A Ga atom (bonded to 4 O at 1.83 to 1.94 Å) in non-crystalline In-Ga oxide of metal composition In:Ga = 1:5 (quenched structure 5, no defects) was studied in r2SCAN with semicore states (remark: such values missed their lab check; a learned potential made the glass), where its ⁷¹Ga quadrupole coupling constant (C_Q) equals 21.1 MHz.
Within r2SCAN, a Ga atom (bonded to 5 O; to 4 O without the defect; 2.15 Å from the defect) at an O vacancy (charge +2; the missing O was bonded to 1 In and 2 Ga; nearest metals Ga at 2.1 Å, Ga at 2.4 Å, Ga at 2.8 Å, In at 3.2 Å and Ga at 3.4 Å) in non-crystalline In-Ga oxide of metal composition In:Ga = 1:2 (remark: such values missed their lab check; a learned potential made the glass; includes a lasting rearrangement of the glass) is found to have a ⁷¹Ga quadrupole coupling constant (C_Q) of 24.9 MHz and an asymmetry ηQ of the quadrupole coupling tensor of 0.24.
A Ga atom (bonded to 5 O; 3.16 Å from the defect) at interstitial H (charge -1; as H on metal; nearest metals Zn at 1.6 Å, Zn at 1.7 Å, Ga at 3.2 Å, Ga at 3.2 Å and Ga at 3.5 Å) in non-crystalline Ga-Zn oxide of metal composition Ga:Zn = 1:1 was studied in LAK on r2SCAN geometries (remark: such values missed their lab check; a learned potential made the glass; usually not the lowest form at this charge; includes a lasting rearrangement of the glass), where its ⁷¹Ga quadrupole coupling constant (C_Q) equals 20.9 MHz.
Within HSE06 on r2SCAN geometries, a Ga atom (bonded to 4 O; 1.55 Å from the defect) at an O vacancy (charge +2; the missing O was bonded to 3 Ga; nearest metals Ga at 1.6 Å, Ga at 2.0 Å, Ga at 2.1 Å, Ga at 3.6 Å and Ga at 3.6 Å) in amorphous Ga2O3 (remark: such values missed their lab check; a learned potential made the glass; includes a lasting rearrangement of the glass) is found to have a ⁷¹Ga quadrupole coupling constant (C_Q) of -19.4 MHz.
Within r2SCAN, a Ga atom (neighbours O at 1.84, 1.89, 1.89, 1.93 and 2.23 Å; nearest metal Ga at 2.86 Å; 3.77 Å from the defect) at an O vacancy (charge +2; the missing O was bonded to 3 Ga; nearest metals Ga at 2.1 Å, Ga at 2.6 Å, Ga at 2.7 Å, Ga at 2.9 Å and Ga at 3.8 Å) in amorphous Ga-Zn oxide (Ga:Zn = 5:1) (remark: such values missed their lab check; a learned potential made the glass; includes a lasting rearrangement of the glass) is found to have a ⁷¹Ga quadrupole coupling constant (C_Q) of -14.8 MHz and an asymmetry ηQ of the quadrupole coupling tensor of 0.70.
A Ga atom (bonded to 4 O; 3.06 Å from the defect) at an O vacancy holding one H (charge +1; as H on metal; the missing O was bonded to 2 Ga and 1 Zn; nearest metals Ga at 1.6 Å, Zn at 2.4 Å, Ga at 2.4 Å, Ga at 3.1 Å and Ga at 3.1 Å) in non-crystalline Ga-Zn oxide of metal composition Ga:Zn = 2:1 was studied in r2SCAN (remark: such values missed their lab check; a learned potential made the glass), where its ⁷¹Ga quadrupole coupling constant (C_Q) equals 9.8 MHz and its asymmetry ηQ of the quadrupole coupling tensor equals 0.66.